First-principles data

[r2SCAN] SiC in F-43m, V on Si's site at the Si core of the 30° Shockley partial, Burgers vector 1/6⟨112⟩, line along ⟨110⟩, glide plane (111), core structure: glide set, with its core atoms paired along the line, one defect per 12.3 Å of line (remark: this method missed its lab check in Si): binding energy to the dislocation (positive = attractive) for a mid-gap Fermi level, charge state 0 at the core and +1 in the bulk = 0.46 eV, binding energy to the dislocation in charge state +1 (positive = attractive) = 0.46 eV, binding energy to the dislocation in charge state 0 (positive = attractive) = 0.66 eV